Computed values

Formula  Space group  Case  Functional  Remark  Result
triclinic Mg1 O10 P2 Sb2  No. 1  Ge substituting for P (site 1 of 2), 1-in-6 replacement  HSE06  -  theoretical widest gap near the Fermi level 1.537 eV; theoretical gap between filled and empty levels 1.125 eV; net spin moment of the cell 1 μB
Ni3Si  Pm-3m  Pt substituting for Ni, 1 in 24  r2SCAN+rVV10  doubtful: it includes the strain energy of another functional's geometry  substitution energy 0.2 eV
monoclinic Ca-Bi compound Ca$_{2}$Bi$_{3}$  No. 12  (010) facet, film thickness 9.0 Å  HSE06  -  density of states within about 0.2 eV of the Fermi level 0.411 states/eV per atom
TiNb4  C2/m  (001) surface, 8.3 Å film  N12  -  theoretical band gap 0.0 eV
URh2Ge2  P4/nmm  -  HSE06  not the ground state  density of states within about 0.2 eV of the Fermi level 0.347 states/eV per atom; spin polarisation near the Fermi level 8.44 %; largest spin moment on one atom 2.151 μB
PtCuAl4  C2/m  (100) surface, 6.7 Å film  HSEsol  -  theoretical band gap 0.0 eV
orthorhombic Zn$_{2}$HgS$_{3}$ (zinc mercury sulfide)  No. 36  -  r²SCAN  -  volume 21 Å³ per atom
cubic Hf-Ir-Zn compound HfIr$_{2}$Zn  No. 225  Li substituting for Zn, 1-in-8 replacement  rev-vdW-DF2  doubtful  density of states within about 0.4 eV of the Fermi level 0.189 states/eV per atom
hexagonal As1 C2 Sn1 Ta4  No. 187  neutral Ta self-interstitial, 32 atoms/cell  r2SCAN+SOC  -  density of states within about 0.4 eV of the Fermi level 0.345 states/eV per atom
orthorhombic Ti-Ta-Co compound Ti$_{5}$TaCo$_{6}$  No. 65  -  EAM (force field)  without LO-TO splitting  top optical phonon 303 cm⁻¹
rhombohedral TiVSnS$_{6}$ (titanium vanadium tin sulfide)  No. 146  two-dimensional structure, 1 ML  vdW-DF3-opt1  -  theoretical band gap 0.0 eV
monoclinic TiMnO$_{4}$ (titanium manganese oxide)  No. 13  neutral Mn vacancy, 24 atoms/cell  PBEsol  not the ground state  net spin moment of the cell 5 μB; largest spin moment on one atom 2.215 μB